Simulation summary

Within optB88-vdW, Sr3Ni in P6322 (remark: doubtful: it includes the strain energy of another functional's geometry) is found to have an E_f of -0.1 eV atom⁻¹. Cu1 Fe2 In1 Se4 in No. 121 was studied in OFR2, where its total magnetic moment per atom equals 0.0 μB/atom. Within DFT-HSE06, Bi4 Hf1 Pt4 Zr2 in No. 121 (+1.12% shear strain between [100] and [001]) (remark: doubtful: two programs disagree under PBEsol) is found to have a calculated E_g^dir of 1.121 eV. Ir1 Ru3 Zr2 in No. 166 was studied in PET-OMat-S (machine-learned potential), where its lowest zone-center optical phonon frequency (negative if imaginary) equals -27.16 1/cm. Co1 Sc2 Ta1 in No. 44 was studied in DFT-HSE06, where its lowest zone-center optical phonon frequency (negative if imaginary) equals 100.9 1/cm. Hf2 Mo1 N6 Nb3 in No. 38 was studied in DFT-r2SCAN, where its lattice parameter a equals 5.575 Å, its lattice parameter b equals 3.003 Å, its c lattice constant equals 15.55 Å, its density equals 10.40 g/cm^3 and its mean nearest-neighbour (NN) spacing equals 2.193 Å. Pb1 Te5 Zn4 in No. 166 was studied in DFT-r2SCAN (remark: doubtful), where its density of states within about 0.2 eV of the Fermi energy equals 0.242 states/eV per atom. Within DFT-HSE06, CuNbO3 in P21/c (+1.6% biaxial strain in the (100) plane, other dimensions held) is found to have an optical absorption threshold at 10 per micron of 2.315 eV, a reflectance at 589 nm of 28.43 %, a n(589 nm) of 3.282, an extinction coefficient at 589 nm of 0.093, a n(193 nm) of 2.543 and an extinction coefficient at 193 nm of 1.206. Within MACE-MPA-0 (machine-learned potential), Ba1 Ni3 in No. 166 (+1.5% biaxial strain in the (0001) plane) is found to have a V/N of 21 Å³ per atom. Pb3Zn2S2Te3 in Imm2 was studied in DFT-PBEsol, where its density equals 6.037 g/cm^3, its mean nearest-neighbour (NN) spacing equals 2.693 Å, its lattice parameter a equals 4.359 Å, its lattice parameter b equals 4.365 Å, its c lattice constant equals 34.67 Å and its average of the 4 shortest interatomic distances from the Pb site equals 2.998 Å. Fe5 Si1 in No. 123 was studied in LDA (VWN), where its total magnetic moment per atom equals 1.8 μB/atom. perovskite LaNiO₃ in No. 167 (+1.5% biaxial strain in the (0001) plane) was studied in DFT-HSE06, where its density of states within about 0.2 eV of the Fermi energy equals 0.237 states/eV per atom, its strain energy E_s equals 5.172 meV atom⁻¹ and its mean in-plane stress σ_∥ (positive = tensile) equals 4.916 GPa.